Calculated properties

At the GFN1-xTB (tight binding) level, Al2AsP (space group P-4m2) (+1.5% uniaxial strain along [001]) shows a strain energy E_s of 0.891 meV/atom and a uniaxial stress (tension positive) of 0.918 GPa.
According to MACE-MPA-0 (machine-learned potential), CaMgPt6O8 (space group No. 200) (+1% biaxial strain in the (110) plane) has a strain energy E_s of 1.453 meV/atom and a direction-averaged in-plane stress σ_ip (positive for tension) of 2.014 GPa.
According to Stillinger-Weber (force field), HgZnSTe (space group No. 25) (+1.6% biaxial strain in the (001) plane) has a strain energy E_s of 2.918 meV/atom and a direction-averaged in-plane stress σ_ip (positive for tension) of 1.102 GPa.
According to PET-OMat-S (machine-learned potential), a sheet of MoS2 (-2.4% biaxial strain in its plane) has a strain energy E_s of 16.25 meV/atom and a mean in-plane 2D stress (positive = tensile) of -3.869 N/m.
According to MACE-MPA-0 (machine-learned potential), RbAu (space group No. 221) (-4.5% biaxial strain in the (001) plane, other dimensions held) has a strain energy E_s of 14.36 meV/atom and a direction-averaged in-plane stress σ_ip (positive for tension) of -1.566 GPa.
At the LDA level, famatinite (Cu3SbS4) (+1.5% biaxial strain in the (001) plane, other dimensions held) shows a strain energy E_s of 4.805 meV/atom and a direction-averaged in-plane stress σ_ip (positive for tension) of 2.589 GPa.
According to PET-MAD-S 1.6 (machine-learned potential), fcc Sn (+2.4% uniaxial strain along [111]) has a strain energy E_s of 1.387 meV/atom and a uniaxial stress (tension positive) of 0.748 GPa.
At the PET-MAD-S 1.6 (machine-learned potential) level, scheelite-type CaMoO4 (space group I41/a) (-1% biaxial strain in the (001) plane) shows a strain energy E_s of 1.470 meV/atom and a direction-averaged in-plane stress σ_ip (positive for tension) of -1.850 GPa.
According to GFN1-xTB (tight binding), TiS3 (space group No. 11) (-1.5% biaxial strain in the (001) plane) (remark: doubtful) has a strain energy E_s of 3.697 meV/atom and a direction-averaged in-plane stress σ_ip (positive for tension) of -2.478 GPa.
At the PET-OMAD-S+D3(BJ) (machine-learned potential) level, In2SeS (space group No. 160) (+0.75% biaxial strain in the (0001) plane) shows a strain energy E_s of 0.858 meV/atom and a direction-averaged in-plane stress σ_ip (positive for tension) of 0.721 GPa.
At the PBEsol level, TiNbN2 (space group No. 123) (-0.8% uniaxial strain along [001]) shows a strain energy E_s of 1.297 meV/atom and a uniaxial stress (tension positive) of -5.101 GPa.
According to PBEsol, fluoroperovskite CsCaF3 (+3.38% shear strain between [110] and [001]) has a strain energy E_s of 1.535 meV/atom and a τ of 0.794 GPa.
At the r2SCAN level, InAlSb2 (space group R3m) (+6.75% shear strain between [1-100] and [0001]) shows a strain energy E_s of 10.47 meV/atom and a τ of 1.512 GPa.
At the r2SCAN level, a 2D sheet of ZrSnS2Se2 (+0.5% biaxial strain in its plane) shows a strain energy E_s of 0.517 meV/atom and a mean in-plane 2D stress (positive = tensile) of 0.407 N/m.
According to PBEsol, SnPbGe2 (space group No. 115) (-1.5% biaxial strain in the (110) plane, other dimensions held) has a strain energy E_s of 4.933 meV/atom and a direction-averaged in-plane stress σ_ip (positive for tension) of -1.727 GPa.
At the SevenNet-0 (machine-learned potential) level, Ta2NbN3 (space group No. 143) (-2.4% uniaxial strain along [11-20], other dimensions held) shows a strain energy E_s of 7.393 meV/atom and a uniaxial stress (tension positive) of -8.608 GPa.
At the rigid-ion Morse (force field) level, cubic BaZrO3 (space group No. 221) (+2% uniaxial strain along [111], other dimensions held) shows a strain energy E_s of 5.196 meV/atom and a uniaxial stress (tension positive) of 5.545 GPa.
According to PET-MAD-S 1.6 (machine-learned potential), beta-Ag8SnSe6 (+3% biaxial strain in the (001) plane) has a strain energy E_s of 6.089 meV/atom and a direction-averaged in-plane stress σ_ip (positive for tension) of 1.390 GPa.
According to PBEsol, Ni4SiGe3 (space group No. 31) (+3% uniaxial strain along [001]) (remark: doubtful) has a strain energy E_s of 3.155 meV/atom.
According to PET-OMat-S (machine-learned potential), L10 FeNi (space group No. 123) (+2% biaxial strain in the (001) plane) has a strain energy E_s of 5.332 meV/atom and a direction-averaged in-plane stress σ_ip (positive for tension) of 3.685 GPa.
According to r2SCAN, Li2SbNbO6 (space group No. 148) (+2% uniaxial strain along [11-20], other dimensions held) (remark: doubtful: it includes the strain energy of another functional's geometry) has a strain energy E_s of 4.195 meV/atom.
At the PBEsol level, Cu2InGaO4 (space group P-3m1) (+2% uniaxial strain along [0001]) shows a strain energy E_s of 4.857 meV/atom and a uniaxial stress (tension positive) of 6.460 GPa.
According to revTPSS, Ti4Nb3Al9 (space group P4/mmm) (-1% biaxial strain in the (001) plane) (remark: doubtful) has a strain energy E_s of 2.679 meV/atom.
According to MACE-MPA-0 (machine-learned potential), InScGaAlO6 (space group No. 146) (+1.5% uniaxial strain along [0001]) has a strain energy E_s of 1.856 meV/atom and a uniaxial stress (tension positive) of 3.705 GPa.
At the PBEsol level, HfWTi2O8 (space group No. 65) (-2% uniaxial strain along [100]) (remark: doubtful) shows a strain energy E_s of 6.591 meV/atom and a uniaxial stress (tension positive) of -9.642 GPa.
According to PBEsol, YScSi2O7 (space group No. 5) (+2% uniaxial strain along [100], other dimensions held) has a strain energy E_s of 4.120 meV/atom and a uniaxial stress (tension positive) of 5.788 GPa.
At the PBE level, AuTe2I (space group No. 51) (-2% biaxial strain in the (001) plane) shows a strain energy E_s of 3.945 meV/atom and a direction-averaged in-plane stress σ_ip (positive for tension) of -0.984 GPa.
According to SevenNet-0 (machine-learned potential), BaCaF2Cl2 (space group No. 99) (-1.6% uniaxial strain along [001]) has a strain energy E_s of 0.641 meV/atom and a uniaxial stress (tension positive) of -0.616 GPa.
At the PBEsol level, GeSi3O8 (space group No. 12) (-1.6% biaxial strain in the (001) plane) shows a strain energy E_s of 6.996 meV/atom and a direction-averaged in-plane stress σ_ip (positive for tension) of -8.421 GPa.
At the MS2 level, Sn2GeTe3 (space group No. 164) (-2% biaxial strain in the (0001) plane) (remark: doubtful) shows a strain energy E_s of 5.683 meV/atom.
According to LDA, tetragonal Ru2Ge3 (+1.5% biaxial strain in the (001) plane) has a strain energy E_s of 6.937 meV/atom and a direction-averaged in-plane stress σ_ip (positive for tension) of 5.040 GPa.
According to PBEsol, NbZrSi2O8 (space group I-4m2) (+3% biaxial strain in the (110) plane) (remark: doubtful) has a strain energy E_s of 17.27 meV/atom.